First-principles data

Formula, Space group, Theory, Remark, Formation energy per atom [eV per atom]
hexagonal Ta3ZrC4, "P-6m2, #187", DFT-HSE06, doubtful: it includes the strain energy of another functional's geometry, -0.7
tetragonal ZrHf2Ru, "P4mm, #99", DFT-HSE06, -, -0.4
orthorhombic AgBiS, "Pnma, #62", LAK, doubtful: it includes the strain energy of another functional's geometry, -0.2
tetragonal BaZnGa3, "I-4m2, #119", r2SCAN+rVV10, -, -0.5
Ba3LaC4, I4/mmm, MACE-MPA-0 (machine-learned potential), doubtful: it relaxed to a cell whose proportions differ from the given one's by over 8%, 1.0
tetragonal Nb3CoMo4, "P4/mmm, #123", MACE-MPA-0 (machine-learned potential), -, 0.0
Ta3Mo5, Im-3m, DFT-HSE06, doubtful: it includes the strain energy of another functional's geometry, -0.2
monoclinic Rb2PdCdHgCl8, "Cm, #8", DFT-PBEsol, -, -1.2
orthorhombic La2PtGe3, "Imm2, #44", DFT-r2SCAN, -, -1.0
tetragonal ordered In0.2Ga0.8Sb, "I-4, #82", DFT-PBEsol, -, -0.1
cubic Cd3GeN, "Pm-3m, #221", DFT-r2SCAN, -, 0.5
hexagonal Pd3Al, "P63/mmc, #194", MS0, -, -0.7
tetragonal Ti2Rh2BiAs, "P-4m2, #115", DFT-HSE06, -, -0.9
orthorhombic BeHgS2, "Pmn21, #31", DFT-r2SCAN, -, -0.6
Cs2TeSOF4, Cm, DFT-HSE06, doubtful: it includes the strain energy of another functional's geometry, -1.9
ZnAlAsS, R3m, MACE-MPA-0 (machine-learned potential), -, -0.7
monoclinic ordered SrBr0.75Cl1.25, "Pm, #6", TM, -, -2.5
monoclinic Cd2HgZnTe4, "Pm, #6", DFT (LDA), -, -0.2
InGa3PSb2As, Pmm2, DFT-HSE06, -, -0.3
monoclinic BiSbS2O6F2, "Pm, #6", SevenNet-0 (machine-learned potential), -, -1.5
La2PdPt, Amm2, DFT-PBEsol, -, -0.9
cubic TaAlAg4, "F-43m, #216", DFT-HSE06, -, 0.6
orthorhombic KTlGeCl5Br, "Imm2, #44", DFT-r2SCAN, -, -1.3
Cs4PdPtH4, Cmmm, DFT-r2SCAN, -, -0.4